[SOGGA11-X] ordered Sr2SnSb1.5P0.5 (Cm) (remark: doubtful: it includes the strain energy of another functional's geometry): energy of mixing from Sr2SnSb2 and Sr2SnP2 in the Cmc21 structure = 27.39 meV/atom
[SOGGA11-X] ordered Sr2SnSb0.5P1.5 (Cm) (remark: doubtful: it includes the strain energy of another functional's geometry): energy of mixing from Sr2SnSb2 and Sr2SnP2 in the Cmc21 structure = 16.31 meV/atom